Simulation summary

Compound	System	Theory	Remark	¹⁷O quadrupolar coupling constant C_Q [MHz]	EFG tensor asymmetry
amorphous InGaZnO₄ cooled from the melt at 270 K/ps	O atom (neighbours Ga at 1.87 Å (which has 4 O), Zn at 2.04 Å (3 O), Zn at 2.06 Å (4 O), In at 2.18 Å (6 O); 2.69 Å from the defect) at interstitial H (charge -1; as H on metal; nearest metals Zn at 1.6 Å, Zn at 2.0 Å, In at 2.7 Å, Ga at 2.8 Å and Zn at 3.1 Å)	LAK on r2SCAN geometries	such values missed their lab check; a learned potential made the glass; usually not the lowest form at this charge; includes a lasting rearrangement of the glass	3.24	0.55